DFT results

HSE predicts that La2NiCu3 (space group Pmm2) has a heat of formation of -0.2 eV per atom.

MS0 gives Zr4CP3 (space group Pm-3m) a heat of formation of -1.1 eV per atom.

OFR2 gives TiMoN2 (space group Pnnm) an electronic density of states near the Fermi level (within about 0.2 eV) of 0.390 states/eV per atom.

HSE gives Ag2GeS3 (space group Cc) (-1% biaxial strain in the (010) plane) a lowest Γ-point phonon frequency excluding acoustic modes (imaginary reported as negative) of 24.41 cm⁻¹.